Simulation summary

Ni(tmeda)(CH3)Cl adsorbed on Al-terminated Ni2Al3(10-11), tmeda: tetramethylethylenediamine / rev-vdW-DF2 (remark: a bond is so stretched that an adsorbate may be little more than its pieces) / C-C bond length within the adsorbate: 1.53 Å / Ni-Cl bond length within the adsorbate: 2.55 Å